gas-phase dissociative electron attachment e⁻ + GaCp → Ga⁻ + Cp
functional: CCSD(T)//ωB97X-D3(BJ)
remark: not checked against measurements; an atom's spin-orbit lowering may be too small
thermodynamic threshold energy at 0 K: 3.41 eV